HSE06 hybrid DFT gives a Ge vacancy near the SiO₂/Si₀.₅Ge₀.₅(001) interface (Si₀.₅Ge₀.₅ strained to Si) (9.0 Å deep in Si₀.₅Ge₀.₅ from interface 2, site coordinated by 2 Ge and 2 Si) (remark: one site in one model; one charge is only metastable; the defect moves or rebonds away from this site; this method missed its lab check) a Fermi level position above the Si₀.₅Ge₀.₅ VBM where the stable charge state changes between -3 and -4 of 1.27 eV, a trap depth below the Si₀.₅Ge₀.₅ conduction band edge, -3/-4 transition of -0.54 eV, a (-3/-4) charge transition level above the VBM of amorphous SiO₂ of 5.97 eV and a conduction band minimum of amorphous SiO₂ minus the (-3/-4) charge transition level of 1.50 eV.